vanadium tungsten chromium nitride VW4CrN6 in #156
functional: SOGGA11
density of electronic states g(E) within roughly 0.4 eV on either side of the Fermi level: 0.564 states/eV per atom

Co-Ni compound Co4Ni5 in #139
functional: SOGGA
remark: doubtful: it includes the strain energy of another functional's geometry
formation energy per atom: 0.0 eV/atom

V2WSi6 in C222
functional: vdW-DF2
density of electronic states g(E) within roughly 0.4 eV on either side of the Fermi level: 0.411 states/eV per atom

hafnium titanium telluride Hf2TiTe9 in #2
functional: HSE06+D3(BJ)
remark: doubtful: it includes the strain energy of another functional's geometry
formation energy referenced to the P21/m phases of HfTe3 and TiTe3: 6.187 meV atom⁻¹

Ca-In-Ga compound CaIn2Ga2 in #139
functional: mTASK
density of electronic states g(E) within roughly 0.2 eV on either side of the Fermi level: 0.190 states/eV per atom

Cs2RuCl6 in Fm-3m
functional: HSE
remark: doubtful
theoretical largest energy gap near the Fermi level: 1.838 eV

scandium platinum selenide Sc6PtSe2 in #189, neutral V(Sc) center (11-fold site), 27 atoms per supercell, pure elements as reference
functional: optB88-vdW
remark: doubtful: it includes the strain energy of another functional's geometry
defect formation enthalpy ΔHf: 1.0 eV

Ru2CoNi in R-3m, (11-20) surface, 7.8 Å film
functional: HSE
magnetization M: 1.4 μB per atom

D022 Pd3Ta in #139
functional: r²SCAN
density of electronic states g(E) within roughly 0.4 eV on either side of the Fermi level: 0.361 states/eV per atom

Ga3BNAs3 in Cm, (010) surface, 7.3 Å film
functional: r²SCAN
electron affinity: 3.9 eV

potassium yttrium chloride K3YCl6 in #148
functional: DD-PBE0
theoretical largest energy gap near the Fermi level: 8.955 eV
theoretical electronic gap between occupied and empty levels: 8.955 eV

Zr3MoRu2Si3 in Cm
functional: LDA
density of electronic states g(E) within roughly 0.4 eV on either side of the Fermi level: 0.398 states/eV per atom

GaTi4C2Se(11-20) surface in #187, slab thickness = 7.8 Å
functional: rMS-RPBEl
density of electronic states g(E) within roughly 0.2 eV on either side of the Fermi level: 0.624 states/eV per atom

BiLa4SbAsTe in #2
functional: r²SCAN
density of electronic states g(E) within roughly 0.4 eV on either side of the Fermi level: 0.331 states/eV per atom
formation energy referenced to the P-1 phases of La4BiAs2Te and La4BiSb2Te: -4.010 meV atom⁻¹

RhPt4Al5 in P4/m, neutral Al vacancy (8-fold site), 30-atom cell
functional: r²SCAN
average outward breathing displacement of the defect's nearest neighbours: 0.015 Å
displacement d_max of the most displaced host atom: 0.093 Å

TiTaIn2 in P4/mmm, (110) surface, 8.3 Å film
functional: LDA
remark: doubtful: it includes the strain energy of another functional's geometry
E_surf: 1.6 J/m2

Ga4TeS3 in Cm
functional: HSE06+D3
lattice parameter a: 16.82 Å
cell length b: 3.733 Å
lattice parameter c: 6.420 Å
theoretical density: 4.176 g/cm^3
avg. NN distance rNN: 2.380 Å
conventional-cell β: 97.27 °

Mo-Fe-Pt compound MoFe2Pt3 in #123, (1 1 0) facet, slab thickness = 7.6 Å
functional: r²SCAN
density of electronic states g(E) within roughly 0.2 eV on either side of the Fermi level: 0.787 states/eV per atom
spin polarisation of the electronic states near the Fermi level: -39.04 %
largest atomic spin magnetic moment: 3.408 μ_B

CuI2Br in P21/m, (110) surface, 11.2 Å film
functional: r²SCAN
avg. NN distance rNN: 2.457 Å
extent of the slab's atomic coordinates along the surface normal: 11.21 Å
minimum interatomic distance: 2.278 Å

Sn-Au compound SnAu in #221, (1 1 0) facet, slab thickness = 14.8 Å
functional: MS0
density of electronic states g(E) within roughly 0.2 eV on either side of the Fermi level: 0.430 states/eV per atom

HfNbAg in P4/nmm, (100) surface, 5.1 Å film
functional: HSEsol
work function Φ: 3.7 eV

Ta-Rh compound TaRh2 in #141, (0 0 1) facet, slab thickness = 6.0 Å
functional: PET-OMat-S (machine-learned potential)
E_surf: 2.7 J/m2

Zr-Ga compound Zr3Ga5 in #63
functional: PET-OMAD-S (machine-learned potential)
formation energy per atom: -0.7 eV/atom

SnZnCu2SeTe3 in #8
functional: GAM
density of electronic states g(E) within roughly 0.2 eV on either side of the Fermi level: 0.065 states/eV per atom